Calculated properties

lanthanum yttrium oxide (LaY₇O₁₂) (C2/c, #15) by r2SCAN => electrons per atom (filled shells, La 5d) 1.2, band centre from the valence band top (filled shells, La 5d) -1.96 eV, electrons per atom (filled shells, La 4f) 0.3, band centre from the valence band top (filled shells, La 4f) -0.86 eV, electrons per atom (filled shells, Y 4d) 1.2, band centre from the valence band top (filled shells, Y 4d) -1.89 eV